Computed values

Task: estimate the LDA (VWN) result for Rh2TaMg [Fm-3m].
Answer: near-Fermi-level density of states (DOS, window half-width ≈ 0.2 eV) 0.774 states/eV per atom and Fermi velocity averaged over the Fermi surface 3.066 10⁵ m/s

Task: estimate the GGA-PBEsol result for Pd4Ni3La2 [Fmmm].
Answer: near-Fermi-level density of states (DOS, window half-width ≈ 0.2 eV) 0.782 states/eV per atom

Q: What does r²SCAN give for Mn4GaC2As [P-6m2] (spins ferromagnetic)?
A: The near-Fermi-level density of states (DOS, window half-width ≈ 0.2 eV) is 0.479 states/eV per atom, the spin polarization near EF is -18.96 % and the max. atomic spin moment ms is 2.604 μB.

Task: estimate the r2SCAN-L result for Co5USi3 [P4/mmm] (+1.5% (001) biaxial strain).
Answer: near-Fermi-level density of states (DOS, window half-width ≈ 0.2 eV) 0.568 states/eV per atom, spin polarization near EF 39.11 % and max. atomic spin moment ms 1.958 μB

Task: estimate the HSE result for AlTa2C MAX phase (at p = 15 GPa).
Answer: near-Fermi-level density of states (DOS, window half-width ≈ 0.2 eV) 0.253 states/eV per atom

Task: estimate the rMS-RPBEl result for Au5CaSi2 [Immm] (under uniaxial strain of +1% in the [010] direction).
Answer: near-Fermi-level density of states (DOS, window half-width ≈ 0.2 eV) 0.310 states/eV per atom

Task: estimate the BEEF-vdW result for CoRh5 [P-3m1] (+1% (0001) biaxial strain).
Answer: near-Fermi-level density of states (DOS, window half-width ≈ 0.2 eV) 1.331 states/eV per atom, spin polarization near EF -8.87 % and max. atomic spin moment ms 1.758 μB

Q: What does WC give for YCaB2O6 [R-3] (remark: doubtful: the average over energy may be far from the value at the Fermi level itself, and can even change the other way)?
A: The near-Fermi-level density of states (DOS, window half-width ≈ 0.2 eV) is 0.713 states/eV per atom.